r²SCAN+rVV10//rev-vdW-DF2 run on the reaction Ir(MeCp)(cod)* + O* → Ir(cyclo[CCH2CH2CHCHCH2CH2CH])(MeCp)* + OH* on Ir(211) precovered with 7.7 O per nm², 1.82 nm² cell, cod: 1,5-cyclooctadiene (remark: the same calculation in rev-vdW-DF2 missed its lab check on clean surfaces' barriers; an adsorbed state may be short-lived) finished: activation barrier from reactants adsorbed at infinite separation = 1.47 eV
r²SCAN+rVV10//rev-vdW-DF2 run on reaction Ru(dmpd)2* + H* → Ru(dmpd)* + Hdmpd* on Ru(0001) precovered with 5.0 H per nm², 1.59 nm² cell, Hdmpd: 2,4-dimethyl-1,3-pentadiene, dmpd: 2,4-dimethylpentadienyl (remark: the same calculation in rev-vdW-DF2 missed its lab check on clean surfaces' barriers; the search may have missed a lower arrangement of the layer; only an estimate, as no saddle converged) finished: activation barrier from reactants adsorbed at infinite separation = 0.70 eV
optB88-vdW//rev-vdW-DF2 run on reaction Co(acac)3* + H* → Co(acac)2* + Hacac* on Co/Si-terminated CoSi(100) precovered with 10.2 H per nm², 1.56 nm² cell, Hacac: acetylacetone (enol), acac: acetylacetonate (remark: the same calculation in rev-vdW-DF2 missed its lab check on clean surfaces' barriers; the barrier may be too low, as DFT didn't follow the whole path; DFT didn't follow the whole path) finished: activation barrier from reactants adsorbed at infinite separation = 1.18 eV
r²SCAN+rVV10//rev-vdW-DF2 run on surface step Rh(CH2CHCH2)* + O* → Rh(CH2CHCH)* + OH* on the (100) face of rhodium (remark: the same calculation in rev-vdW-DF2 missed its lab check) finished: activation barrier from reactants adsorbed at infinite separation = 1.00 eV
rev-vdW-DF2 run on reaction TiCpCl3* + SiI3* → TiCpCl2* + SiClI3* on Si-terminated C49-TiSi2(021) (axes a < c < b) (remark: this method missed its lab check; an adsorbed state has a lower form, perhaps behind a barrier; the surface itself rearranges; an adsorbate has partly split; only an estimate, as no saddle converged; further bonds break past the saddle) finished: activation barrier from reactants adsorbed at infinite separation = 0.55 eV
RPBE//rev-vdW-DF2 run on reaction MoO2Cl2* + SiCl3* → MoO2Cl* + SiCl4* on the Si-terminated Mo5Si3(110) surface finished: activation barrier from reactants adsorbed at infinite separation = 1.34 eV
optB88-vdW//rev-vdW-DF2 run on H2O* + I* → HI* + OH* step on the (101) facet of θ-phase CuAl2 with Al/Cu termination (remark: the same calculation in rev-vdW-DF2 missed its lab check) finished: activation barrier from reactants adsorbed at infinite separation = 0.75 eV
optB88-vdW//rev-vdW-DF2 run on reaction ZrCpCl3* + Al* → ZrCpCl2* + AlCl* on Al-terminated D023-ZrAl3(110) (remark: the same calculation in rev-vdW-DF2 missed its lab check) finished: activation barrier from reactants adsorbed at infinite separation = 0.58 eV
RPBE//rev-vdW-DF2 run on reaction NH3* + I* → NH2* + HI* on the Co/Si-terminated CoSi2(110) surface finished: activation barrier from reactants adsorbed at infinite separation = 1.48 eV
r²SCAN+rVV10//rev-vdW-DF2 run on reaction MoO2(acac)2* + O* → MoO2(CH3C(O)CHC(CH2)O)(acac)* + OH* on Mo(321), acac: acetylacetonate (remark: the same calculation in rev-vdW-DF2 missed its lab check; the barrier may be far too high, as the path may not begin at the reactant's lowest pose) finished: activation barrier from reactants adsorbed at infinite separation = 1.56 eV
optB88-vdW//rev-vdW-DF2 run on the reaction WOCl4* + H* → WOCl3* + HCl* on Si-terminated tetragonal WSi2(112) precovered with 7.2 H per nm², 1.24 nm² cell (remark: the same calculation in rev-vdW-DF2 missed its lab check on clean surfaces' barriers; the layer rearranges into a higher form than its reference, and a lower one may exist; the barrier may be too high, as the path starts above the reactants' lowest state; the barrier may be too low, as DFT didn't follow the whole path; DFT didn't follow the whole path; further bonds break past the saddle) finished: activation barrier from reactants adsorbed at infinite separation = 2.14 eV
RPBE//rev-vdW-DF2 run on the reaction Pt(MeCp)(CH3)3* + H* → Pt(CH3)3* + MeCpH* on Pt(111), MeCpH: 1-methylcyclopentadiene (remark: only an estimate, as no saddle converged) finished: activation barrier from reactants adsorbed at infinite separation = 1.05 eV